PbSnSeTe in #123, [110] axis strained uniaxially by +1% by r2SCAN -> computed band gap 0.00 eV
VIr3 in #221, constrained to the TaIr3 lattice by PBEsol -> computed band gap 0.00 eV
cubic boron monoarsenide, +0.5% biaxial strain parallel to (001) by GW (G₀W₀@PBE) -> computed band gap 1.69 eV [measured: unstrained BAs (zincblende, F-43m): band gap = 1.82 eV]
HfZrSi2O8 in #119, -3% biaxial strain parallel to (001) by HSE06@PBE -> computed band gap 7.16 eV
TaCrP8 in #5 by AM05 -> computed band gap 0.00 eV
2H-tungsten(IV) selenide by PBE0 -> computed band gap 2.15 eV [measured: band gap = 1.2 eV (layer-type)]
HfSnSe4 in #166, at p = 6 GPa by r2SCAN -> computed band gap 0.00 eV
Mg2CdZn2O5 in #160 by PBEsol -> computed band gap 0.59 eV